First-principles data

r2SCAN meta-GGA gives Ti₅Ta₅P₆ (Amm2, orthorhombic) a plasma energy of 1.90 eV, a √⟨v_F²⟩ of 1.85 ×10⁵ m/s, a product of resistivity and mean free path of 28.1 ×10⁻¹⁶ Ω m², a lowest plasma frequency ω_p of 1.74 eV, a highest plasma frequency ω_p in any direction of 2.13 eV and a resistivity × MFP along the best axis of 22.6 ×10⁻¹⁶ Ω m².
r2SCAN+U gives Ba₃ZnMo₂O₉ (C2, monoclinic) a normalized volume derivative of the magnetic moment, (V/M)(dM/dV) of 0.54 and a bulk modulus −V(∂P/∂V) of 139 GPa.
r2SCAN+rVV10 predicts that C₁₅H₁₅F₂NO₃ (P-1, triclinic) has a density-of-states mass of conduction electrons of 9.6 m₀, an electron effective density of states (Nc) at 300 K of 7.5e+20 per cm³, an energy difference between the first and second conduction bands of 0.08 eV, a valence-band density-of-states effective mass of 14 m₀, an effective density of states for holes at T = 300 K of 1.3e+21 per cm³ and an energy separation between the two highest valence bands of 0.09 eV.
r2SCAN meta-GGA predicts that Ca₃Mg₂In₄ (C2/m, monoclinic) has an average Ca Bader charge of 1.31 e, an average Mg Bader charge of 1.23 e and an average In Bader charge of -1.59 e.
r2SCAN meta-GGA predicts that SrGd₂O₄ (Pnma, orthorhombic) has a number of electrons in occupied 5d states per Gd atom of 1.2, a VBM-referenced center of mass of the occupied Gd 5d partial DOS of -2.07 eV, a number of electrons in occupied 4f states per Gd atom of 7.1, a VBM-referenced center of mass of the occupied Gd 4f partial DOS of -1.98 eV, a number of electrons in occupied 2p states per O atom of 5.0 and a VBM-referenced center of mass of the occupied O 2p partial DOS of -1.50 eV.
r2SCAN meta-GGA gives CaPtZn (P-62m, hexagonal) a color coordinate L* of 84, a CIE 1976 a* coordinate of -6, a color parameter b* of 16 and a CIE 1976 a,b chroma of 17.
r2SCAN meta-GGA predicts that Fe2HfGe (Fm-3m) has an energy above the hull (EAH) of 275 meV per atom, a cohesive energy of the solid of 5.04 eV atom⁻¹, a calculated density of 11.51 g/cm³ and a ΔE_f with SOC of -0.148 eV atom⁻¹.
r2SCAN+rVV10 predicts that C₇H₇NO₃S (P-1, triclinic) has a size of the S NMR quadrupolar coupling C_Q of 31.4 MHz and a frequency of the uppermost S NQR line of 15.9 MHz.